Simulation summary

Ru(C2H5)Cp(CO)2 adsorbed on Ru(0001) precovered with 7.5 O per nm², A = 1.59 nm² by RPBE//rev-vdW-DF2 (remark: the same calculation in rev-vdW-DF2 missed its lab check on clean surfaces; an adsorbed state may be short-lived) => adsorption energy (negative if bound) 0.87 eV, change in adsorption energy from the clean surface (positive if weaker) 1.21 eV
the gas-phase oxygen transfer WOF4 + CO → WF4 + CO2 by ωB97M-V//ωB97X-D3(BJ) (remark: this method missed its lab check on activation energies; part of the path wasn't followed, so the barrier may be higher; a far lower saddle may exist) => transition-state enthalpy at 298 K (relative to the separated reactants, singlet path) 174.0 kJ/mol
tetragonal (P42/nmc) ZrO2 with Ca on 3.12% of the cation sites and compensating vacancies on 1.56% of the O sites, clamped to the polar phase's (111) plane at -1% biaxial strain, in its own lowest orientation, one quasi-random Zr31CaO63 cell by DFT (r2SCAN) (remark: not checked against measurements) => shortest edge of the pseudocubic cell 5.094 Å, middle edge of the pseudocubic cell 5.096 Å, longest edge of the pseudocubic cell 5.215 Å
cubic CoSi2 (#225), freestanding (111) thin film (t = 0.61 nm), 6-atomic-layer slab, both surfaces Si-terminated, unrelaxed spacing of 0.77 Å to the subsurface Co layer, ordered H adlayer (8.2 atoms/nm²) on the top surface, T = 300 K, transport along [1-21] by PBEsol on rescaled r2SCAN geometries (remark: not checked against measurements) => ballistic conductance per width (Fermi level shifted by -0.2 eV) 5.65 G₀/nm, ballistic conductance per width (Fermi level shifted by -0.1 eV) 4.92 G₀/nm, ballistic conductance per width (Fermi level shifted by +0.1 eV) 4.12 G₀/nm, ballistic conductance per width (Fermi level shifted by +0.2 eV) 4.19 G₀/nm
hexagonal SiC (#186), V_C at the Si-core 90° Shockley partial dislocation on the basal plane, 4H polytype, Burgers vector 1/3⟨1-100⟩, line along ⟨11-20⟩, glide plane (0001), core structure: glide set, with the double-period reconstruction, one defect per 12.3 Å of line by DFT (r2SCAN) (remark: not checked against measurements) => transition level above the bulk valence band (0/-1, in the bulk) 2.24 eV, transition level above the bulk valence band (-1/-2, in the bulk) 2.36 eV
the reaction Ir(C2H4)2Cp(g) + 5/4 (CH3)3CNH2(g) → Ir(s) + 51/8 C2H4(g) + 5/4 HCN(g) by ωB97M(2) with measured sublimation enthalpies (remark: the same calculation in ωB97M-V missed its lab check) => reaction enthalpy at 298 K 5.36 eV
V–Ni pair (neutral atoms, isolated), lowest potential curve found, separated-atom asymptote set to zero by scalar-relativistic LDA (remark: not checked against measurements) => interaction energy (1.1 Å apart) 31.98 eV, interaction energy (1.2 Å apart) 16.61 eV, interaction energy (1.3 Å apart) 7.659 eV, interaction energy (1.4 Å apart) 2.521 eV, interaction energy (1.5 Å apart) -0.439 eV, interaction energy (1.6 Å apart) -2.142 eV
Cu at the Σ7 (321)[-111] symmetric tilt grain boundary in fcc Al, one solute atom per 1.19 nm² by DFT (r2SCAN) (remark: not checked against measurements) => free-surface segregation energy from a substitutional site in bulk Al (negative if bound) (solute at its most stable site on either fracture surface) -0.14 eV
low quartz (SiO2), substitutional Sc on the Si site, overall spin moment 2 μB when the defect charge is +1, 1 μB when it is 0, metastable arrangement when it is +1 by hybrid DFT (HSE06) (remark: the same atoms are lower as another defect; such energies were too low in their lab check) => vertical emission energy if radiative (electron capture at charge +1) 6.24 eV, vertical photoionization energy (hole release from charge +1) 1.58 eV
interstitial H at the (112)[1-10] symmetric tilt grain boundary in θ-CuAl2, 1.21 solute atoms per nm² by DFT (PBEsol) (remark: not checked against measurements; may include another fault beside the boundary; a lower structure may exist) => segregation energy from the same sort of site in bulk CuAl2 (negative if bound) (most stable site) -0.10 eV
gaseous Sb(SiH3)⁺, doublet, cation of: (silyl)antimony by ωB97X-D3(BJ) => Sb-Si distance 2.557 Å
N(CH3)2 on the Ru/Si-terminated CsCl-type RuSi(110) surface by rev-vdW-DF2 => net Bader charge on the adsorbate -0.61 e, work function change on adsorption (one adsorbate per 0.97 nm²) -0.82 eV, highest harmonic wavenumber of the adsorbate 3008 cm-1